Calculated properties

Within DFT (PBEsol), the point defect S<sub>I</sub> (site 2 of 2) in Na<sub>2</sub>GaI<sub>3</sub> in Immm, #71 (1 out of 27) is found to have an energy of substitution of 1.27 eV.
The point defect Va<sub>As</sub><sup>0</sup> in Ti<sub>6</sub>AuAs<sub>2</sub> in P31m, #157 (supercell of 27 atoms) was studied in DFT (PBEsol), where its average DOS within approximately ±0.4 eV of the Fermi level equals 1.013 states/eV per atom.